formula & space group & method & remark & BiVO4–SbVO4 mixing energy (I41/a endmembers as reference) [meV/atom] \\
\hline
BiSbV2O8 & I-4 & hybrid DFT (HSE06) & doubtful: the cell and its end members may not have kept one structure & 2.149 \\